DFT results

When the second transition state in the aqueous cleavage of the Si-O bond of Si(OH)3-OSiH3 (a cluster model of SiO2) by water (helped by ethylenediamine) (3 further explicit waters, etchant at 1 mol/L, associative path; at this point: Si-O breaks) is calculated with B3LYP-D4/C-PCM, the silicon–oxygen separation along the bond to the leaving group is 2.220 Å and the unsigned wavenumber of the imaginary mode is 182 cm-1.
When the reaction O-H* + Ru(EtCp)2 → O-Ru(EtCp)* + EtCpH (Ru(EtCp)2 = bis(ethylcyclopentadienyl)ruthenium) at a full inhibitor layer of butyltrihydroxysilane (bound by Si(nBu)(OH)3 + H* → SiC4H11O2* + H2O; 2.8 per nm²) on a-SiO2 (4.1 OH/nm²) (1.45 nm² supercell) is calculated with HSE06-D3(BJ)//r2SCAN+rVV10 (remark: not checked against measurements; from a constrained structure, not a true saddle; one patch of a glass that a learned potential made; the slab has a lower form), the saddle-point energy relative to the isolated reactants is 2.50 eV and the activation barrier relative to the adsorbed state is 3.38 eV.
When a surface Al atom (bonded to 3 N, and to C of the adsorbate; 0.2 Å above the adsorbate-free surface's top heavy atom) beside reacted SiMe3(NMe2) (split into C4H12NSi (on Al and N) and CH3 (on Al)) on bare AlN(10-10) (coverage 1.08 per nm²) is calculated with HSE06 ΔSCF on r2SCAN+rVV10 geometries (remark: its lab check passed, but had no case like this; other products may be lower), the Al 2p3/2 chemical shift referenced to the substrate's own Al 2p3/2 line is 0.46 eV.
When a surface Y atom (bonded to 5 O, and to Cl of the adsorbate; 0.8 Å below the adsorbate-free surface's top heavy atom; one of 3 alike) beside reacted MoO2Cl2 (split into ClMoO2 (on O and Y) and Cl (on Y)) on bare (111) surface of cubic bixbyite Y2O3 (adsorbed at a surface density of 0.52 × 10¹⁴ per cm²) is calculated with PBEsol ΔSCF on r2SCAN+rVV10 geometries (remark: its lab check passed, but had no case like this; other products may be lower; less sure for a transition metal in a compound), the Y 3d5/2 chemical shift referenced to the substrate's own Y 3d5/2 line is 0.12 eV.
We ran TASK on an O vacancy with added NH near the interface of amorphous HfO2 on amorphous InGa3Zn2O8 (depth in a-HfO2 = 0.2 Å, relative to interface 1) (remark: one site in one model; a metastable level in HSE06; the glass itself may hold the carrier; the same calculation in HSE06 missed its lab check) and found that its ε(+1/0) − E_VBM, a-InGa3Zn2O8 is 0.86 eV.
We ran HSE06 hybrid DFT on Al on Hf's site in a stack of amorphous HfO2 and amorphous SiO2 between TiN(001) electrodes with 1.7 more O per nm² (2.4 Å from the electrode's outermost atomic layer at interface 1 with the amorphous HfO2, bonded to 1 N plus 6 O, 8.6×10¹³ cm⁻²) (remark: one site in one model) and found that its Bader charge transfer from defect to electrode, in electrons gained by the electrode is -0.41 and its Bader charge of the Al atom is 2.57 e.
When zirconium-site strontium in tetragonal ZrO2 is calculated with HSE06 hybrid DFT (remark: a further charge may be stable), the most positive stable charge is 0.00 e and the lowest stable charge state is -2 e.
When a Ga atom (with a share of the trapped electrons; neighbours O at 1.89, 1.91 and 2.00 Å; nearest metal In at 2.76 Å; 1.65 Å from the defect) at an O vacancy (charge 0; the missing O was bonded to 1 In, 2 Ga and 1 Zn; nearest metals Ga at 1.6 Å, In at 1.7 Å, Ga at 2.5 Å, Zn at 2.6 Å and In at 3.8 Å) in amorphous In-Ga-Zn-O (In:Ga:Zn = 1:2:1) is calculated with r2SCAN ΔSCF (remark: not checked against measurements; a learned potential made the glass), the Ga 2p XPS binding energy shift vs. the mean over Ga atoms in the defect-free film is -0.78 eV.
We ran HSE06-D3(BJ)//r2SCAN+rVV10 with a CCSD(T) cluster correction on the etch step (*Si)3Si• + SF4(g) → (*Si)3SiF + SF3(g) (the dangling bond taking F from SF4) on Si(111) with a single hydrogen atom chemisorbed on each first-layer silicon atom (1.15 nm² surface cell) (remark: not checked against measurements) and found that its E_ads = E(surface + reactant) − E(surface) − E(reactant) is -0.23 eV.
When indium-site tungsten in rhombohedral GaInZnO4 [No. 160] (Δμi = 0 for all elements, relative to the elemental phases) is calculated with rev-vdW-DF2 with HSE06 band edges (remark: not checked against measurements), the formation energy ΔEf with the Fermi level at the center of the bandgap is -2.35 eV and the energetically most favorable charge state, Fermi level halfway between VBM and CBM is 3 e.
When the reaction Ru(tmm)(CO)2* → Ru(tmm)(CO)* + CO* on Ru(10-11) (tmm: trimethylenemethane) is calculated with harmonic transition-state theory on rev-vdW-DF2 (remark: this method missed its lab check on barriers), the lg(k_fwd/s⁻¹) at 200 °C is 10.0, the lg(k_fwd/s⁻¹) at 300 °C is 10.7, the lg(k_fwd/s⁻¹) at 400 °C is 11.2 and the log10 of the backward rate constant in site⁻¹ s⁻¹ at 300 °C and unit coverages is 6.7.
When a pair made of interstitial hydrogen and a nitrogen vacancy in hexagonal BN (at the measured lattice, charge +1, spin 1/2, about Cs symmetry, nucleus: B with 3 N at 1.43 to 1.47 Å, 2.43 Å from the atom with the most spin, mean of 2 alike) is calculated with HSE06 hybrid DFT (remark: this charge is never the stable one; in a test radical the isotropic part was over 25% off the all-electron value), the A(¹¹B) principal value (smallest in magnitude) is 10.3 MHz, the principal ¹¹B hyperfine coupling constant with the second-largest absolute value is 10.5 MHz, the ¹¹B principal hyperfine component Azz (largest in magnitude) is 15.1 MHz and the core-polarization contribution to the ¹¹B isotropic hyperfine coupling constant is -1.08 MHz.
We ran HISS on a V_Ga + 2H complex near the amorphous SiO2/amorphous InGaZnO4 interface (depth in a-InGaZnO4 = 2.6 Å, relative to interface 1) (remark: one site in one model; shallow levels aren't counted; includes a wider rearrangement of the stack) and found that its stable defect charge at EF − EV = 0, with EV that of a-InGaZnO4 is 4 e and its equilibrium defect charge in the n-type limit, EF = EC of amorphous InGaZnO4 is -1 e.
We ran r2SCAN+rVV10 on w-Ga0.75Sc0.25N:Gd with Gd at 2.08% of cation sites (zero external stress, random alloy modelled by one Ga35Sc12GdN48 SQS) (remark: not checked against measurements) and found that its a-axis lattice parameter is 3.280 Å and its lattice constant c is 5.205 Å.
We ran r2SCAN-D4/SMD//B3LYP-D4 with 12 explicit outer waters on the aqueous equilibrium [Cu(C2H3N3)(H2O)2]⁺ ⇌ [Cu(C2H3N3)(OH)] + H2O + H⁺ (ligand, in any protonation state: 1,2,4-triazole) (remark: the same calculation in ωB97M-V/SMD missed its lab check; the method's mean absolute error on like measurements is 2.6 log units; a structure keeps a stray imaginary mode) and found that its acid dissociation exponent at 25 °C is 5.3.
When the reaction MoH2Cp2* → MoH2(cyclo[CCHCHCHCH])(Cp)* + H* on Mo(110) precovered with 4.6 NH per nm² (surface cell area 1.75 nm²) is calculated with r2SCAN+rVV10//rev-vdW-DF2 (remark: the same calculation in rev-vdW-DF2 missed its lab check on clean surfaces' barriers; the clean surface's value is doubtful), the ΔEa,app (covered − clean), with gas-phase reference states is 1.04 eV.
We ran LAK on r2SCAN geometries on InGaZnO4 (R3m) with [Ge_Zn] = 7.7×10²⁰ cm⁻³ (6.25% of all Zn sites) (Ga/Zn layer-ordered crystal, periodic neutral dopants, pristine r2SCAN cell, no SOC) (remark: not checked against measurements) and found that its Fermi velocity relative to that of the undoped band, corrected for supercell zone folding is 1, its spectral weight of the unfolded band at the Fermi surface is 96 %, its Ge-projected weight of the band at EF is 1.1 % and its contribution of the replaced host atom to the band at the Fermi surface before doping is 0.5 %.
We ran RPA@PBEsol//r2SCAN+rVV10 on EtSH adsorbed on hydroxylated monoclinic HfO2(001), with 7.6 bridging OH per nm² (molecular adsorption, coverage 0.95 nm⁻²) (remark: not checked against measurements) and found that its adsorption energy, negative when adsorption is favourable is -0.72 eV.
When Hf0.5Zr0.5O2:Ce (Pca2₁, Ce on 12.5% of cation sites) ((111) film, 0% biaxial strain, Hf14Zr14Ce4O64 SQS cell, single domain, axis 1 = long axis, axis 3 ∥ P (fluorite reference)) is calculated with DFT (PBEsol) (remark: not checked against measurements), the elastic stiffness C44 is 79 GPa, the elastic stiffness C55 is 76 GPa and the elastic stiffness C66 is 110 GPa.
We ran r2SCAN on r2SCAN+rVV10 geometries on the reaction Si-F + HF → Si-F + HF of one molecule with one Si-F bond in fluorine-doped silicate glass (SiOF) with 7 at% F (Si36F8O68 supercell) (at one 1.58 Å bond picked for a low transition state, with the attacked Si bonded to F at 1.58, O at 1.60, O at 1.61 and O at 1.61 Å, and the leaving F to Si at 1.58 Å, the 1st of 2 such) (remark: barely checked against measurements; the glass is a bond-switching model; probably about 0.2 eV too low, to judge by coupled cluster on molecules) and found that its energy of the transition state with respect to the separated reactants (free molecule and glass) is 1.11 eV and its energy barrier relative to the most stable pre-reaction complex at the bond is 1.44 eV.
We ran r2SCAN meta-GGA on interstitial F in non-crystalline Ga-Zn oxide of metal ratio Ga:Zn = 5:1 (charge: -1, species: fluoride, F neighbors: Ga 1.95 Å, Ga 2.09 Å) (remark: a learned potential made the glass) and found that its highest local vibrational mode frequency of the defect (harmonic, frozen host) is 414 cm-1 and its q_Bader of that F is -0.81 e.
When an O vacancy holding two H (charge +1; as two H on metals; the missing O was bonded to 3 In; nearest metals In at 2.1 Å, In at 2.1 Å, In at 2.2 Å, Zn at 3.3 Å and Zn at 3.4 Å) in amorphous ternary oxide containing indium and zinc in a mole ratio of 5 to 1 is calculated with r2SCAN meta-GGA (remark: not checked against measurements; a learned potential made the glass; the structure isn't a minimum in HSE06; this form is never the stable one in HSE06), the In, Ga and H hyperfine-induced ESR width (SD of the full spectrum about its centre) is 18.1 mT, the RMS field spread σB of the whole In, Ga and H EPR hyperfine pattern about its center of gravity (largest single-nucleus contribution excluded) is 13.3 mT and the spin participation ratio (as a fraction of a cell of about 170 atoms) is 0.036.
We ran r2SCAN-D4//ωB97X-D3(BJ) on the gas-phase dissociative ionization e⁻ + Li(OH) → Li + OH⁺ + 2 e⁻ (remark: not checked against measurements) and found that its Eth (thermochemical, 0 K) is 17.16 eV.
We ran transition-state theory on PBEsol with r2SCAN+rVV10's prefactor on one adsorbed Ir atom at a B-type step (triangular microfacet) of Ir(111) with an alternating Ir–Sn step edge (remark: the same calculation in r2SCAN+rVV10 missed its lab check on barriers; the adatom is metastable, as it's lower once it enters or rearranges the surface; the added element's arrangement is assumed) and found that its hop frequency per pathway for crossing the descending step at 25 °C is 2.8e-05 s⁻¹, its hop frequency per pathway for crossing the descending step at 100 °C is 0.065 s⁻¹, its hop frequency per pathway for crossing the descending step at 250 °C is 450 s⁻¹ and its hop frequency per pathway for crossing the descending step at 400 °C is 60000 s⁻¹.
We ran r2SCAN+rVV10 on a fully strained (unrelaxed in-plane) epitaxial Zn layer on Ru(0001) (remark: this method missed its lab check on wetting) and found that its formation energy per atom of monolayer 1 relative to the unstrained bulk metal (negative = wetting) is -0.83 eV, its formation energy per atom of monolayer 2 relative to the unstrained bulk metal is -0.14 eV, its formation energy per atom of monolayer 3 relative to the unstrained bulk metal is -0.06 eV, its change in surface energy on adding the first monolayer, relative to the bulk metal is -2.11 J/m2, its per-atom atomization energy of the first adsorbed monolayer, to free atoms and the bare substrate is 2.51 eV and its first-monolayer subsurface energy relative to the surface overlayer, per atom (negative if burial is favoured) is 0.92 eV.
When the reaction Sn* + Hacnac(g) → Sn(acnac)* + H* (on O) (acnac = 4-iminopent-2-en-2-olate) at a top Sn atom (originally bonded to 5 O) on bare (110) surface of rutile SnO2 (1.29 nm² surface cell) is calculated with HSE06-D3(BJ)//r2SCAN+rVV10 (remark: not checked against measurements; sensitive to the slab's thickness), the reaction energy of the ligand's uptake is -3.10 eV.
When Rh(acac)(cod) adsorbed on Rh(111) precovered with 5.7 NH per nm² (1.57 nm² cell, acac: acetylacetonate, cod: 1,5-cyclooctadiene) is calculated with RPBE//rev-vdW-DF2 (remark: the same calculation in rev-vdW-DF2 missed its lab check on clean surfaces; it binds differently on the clean surface), the shift in adsorption energy vs. the clean surface (positive if weaker) is -0.02 eV.
When gaseous TaI4 (name: tantalum tetraiodide) is calculated with binary-encounter-Bethe (BEB) theory on Hartree-Fock orbitals with an ωB97M-V threshold (remark: not checked against measurements; its ionization threshold is unsure; Hartree-Fock's electronic state may differ from DFT's), the total ionization cross section at an incident electron energy of 50 eV is 24.2 Å², the total ionization cross section at an incident electron energy of 70 eV is 23.9 Å², the total ionization cross section at an incident electron energy of 100 eV is 21.9 Å², the total ionization cross section at an incident electron energy of 200 eV is 16.0 Å², the total ionization cross section at an incident electron energy of 500 eV is 8.85 Å² and the total ionization cross section at an incident electron energy of 1000 eV is 5.23 Å².
When the reaction Si-O + HF → Si-F + H-O of one molecule with one Si-O bond in Si42C10O64 model of amorphous silicon oxycarbide containing 9 at.% carbon and no hydrogen (scission of a representative 1.61 Å bond, with 4 O around the attacked silicon and 2 Si subtending 122° at the leaving oxygen) is calculated with r2SCAN+rVV10 (remark: the glass is a bond-switching model; the attacked bond doesn't fully break), the ZPE correction to the barrier measured from the separated reactants (free gas and empty glass) is -0.01 eV and the reaction-energy zero-point correction ΔZPE (free gas and pristine glass as reference) is 0.11 eV.
We ran r2SCAN meta-GGA on Zr_W in a-W2N (averaged over sites) (remark: not checked against measurements; a learned potential made the glass; some hops end in hardly any well; some hops don't start from their lowest state; sites were chosen for an easy hop of the host's atom) and found that its jump barrier into an adjacent tungsten vacancy is 0.67 eV.
When a single Ru adatom on a pseudomorphic Ru bilayer on the Pt(111) surface is calculated with RPBE (remark: the same calculation in r2SCAN+rVV10 missed its lab check on metal adatoms; the added element's arrangement is assumed), the E_ads (vs. isolated atom, negative = bound) is -4.861 eV.
We ran r2SCAN + a Boltzmann size-effect model on B19 IrW ((010) single crystal, transport along [100], fully diffuse surface scattering (p = 0)) (remark: not checked against measurements; its bulk resistivity comes from a calculation that missed its lab check) and found that its 295 K resistivity of a 5 nm-thick film is 17.9 μΩ cm, its 295 K resistivity of a 10 nm-thick film is 14.9 μΩ cm and its 295 K resistivity of a 20 nm-thick film is 13.3 μΩ cm.